DFT results

* NiCu7In4 (space group P-3m1), pressure: 8 GPa: r²SCAN ΔV/V -5.561 %
* Ba2ZrTiO6 (space group P4/mmm), at 8 GPa: PBEsol ΔV/V -4.200 %
* AuCu I, pressure: 4.5 GPa: PBE ΔV/V -2.925 %
* LaYIn2O6 (space group P3m1), pressure: 9 GPa: r²SCAN ΔV/V -5.493 %
* H2NiO2 (space group P-3m1), pressure: 0.5 GPa: r²SCAN+rVV10 ΔV/V -0.709 %
* Li2TiWO6 (space group R3), pressure: 3 GPa: PBEsol ΔV/V -3.103 %
* ordered Al1.5Ga0.5O3 (space group R3), pressure: 8 GPa: PBEsol ΔV/V -3.118 %
* La2FeScO6 (space group P4/mmm), pressure: 10 GPa: PBEsol ΔV/V -4.741 %
* AgGaOTe (space group R3m), pressure: 2 GPa: LDA ΔV/V -3.865 %
* HfGeTi2O8 (space group P422), pressure: 10 GPa: PBE ΔV/V -4.420 %
* ordered MoS1.25Se0.25Te0.5 (space group P3m1), pressure: 2 GPa: PBE+D3(BJ) ΔV/V -3.300 %
* AuBi3 (space group P4/mmm), at 4 GPa: PBEsol ΔV/V -5.969 %
* Li2NF (space group P-6m2), pressure: 5 GPa: PBEsol ΔV/V -6.599 %
* PtNi5Al2 (space group R-3m), at 2 GPa: PBE ΔV/V -1.052 %
* AlVO4 (space group P-421m), at 12 GPa: PBEsol ΔV/V -6.154 %
* ordered Ba0.5Sr0.5HfO3 (space group P4/mmm), pressure: 7.5 GPa: PBE ΔV/V -4.233 %